HSE06 run on BaSr3AsSbBr2 (Pm, #6) finished: mean atomic volume = 36.9 Å^3/atom
r2SCAN+SOC run on BaCdSn (P6_3/mmc, #194) finished: density of states within about 0.2 eV of the Fermi energy = 0.160 states/eV per atom
r²SCAN run on Ru2TiCN2 (I4/mmm) finished: computed bandgap energy = 0.00 eV
PBEsol run on Y5Zn (P4/mmm, #123) (remark: without LO-TO splitting) finished: highest-frequency Γ mode without LO–TO splitting = 147 cm-1